DD-r2SCANH run on HoOF in R-3m (remark: 4f levels left out) finished: calculated E_gap = 8.3 eV
r2SCAN+rVV10 run on Cu2ZnSnTe2Se2 in Fmm2 finished: compression modulus = 60 GPa